Computed values

* Zn6Ag5Au (space group Cmmm), (010) face, 13.1 Å film: DFT-PBEsol surface energy 1.1 J/m2
* NdTiGe (space group P4/nmm), (001) surface, 7.8 Å film: DFT-PBEsol surface energy 0.5 J/m2
* Pt6CaB2 (space group P6/mmm), (10-11) face, 7.2 Å film: PET-OMat-S (machine-learned potential) surface energy 1.5 J/m2
* Al4CO4 (space group Cmc21), (110) face, 9.6 Å film: DFT (r2SCAN) surface energy 2.6 J/m2